DFT results

Hf₅C₄O (Immm, No. 71) by SevenNet-0 (machine-learned potential) => shear modulus (Hill average) 128.7 GPa, Young's modulus (Hill average) 326.2 GPa, Poisson's ratio (Hill average) 0.267, longitudinal speed of sound in a polycrystal 5.627 km/s, transverse speed of sound in a polycrystal 3.171 km/s, elastic Debye temperature 453.6 K
Cu₂InBS₄ (I4̄, No. 82) by r²SCAN => mean electron effective mass 0.23 m_e
Rb₂MnI₆ (Fm3̄m, No. 225) by vdW-DF2 => largest spin moment on one atom 3.347 μB
Fe₆SiGe (P4/mmm, No. 123), ISPIN = 1 by r²SCAN => calculated band gap 0.00 eV
HfFe₄Zr (F4̄3m, No. 216), -1% [001] uniaxial strain by GGA-PBEsol => volume 13.6 Å³/atom
Co₂WSi₃ (P4̄m2, No. 115), biaxial ε_∥ = +0.8%, (001) plane by GGA-PBEsol => volume 13.5 Å³/atom
Ag2ZnSiS4 (I-4), -1.5% biaxial strain in the (001) plane by r²SCAN => volume 20.6 Å³/atom
Ta₂W₃Ni (C2, No. 5), pressurized to 8 GPa by EAM (force field) (remark: doubtful: it relaxed to a cell whose proportions differ from the given one's by over 8%) => volume 15.3 Å³/atom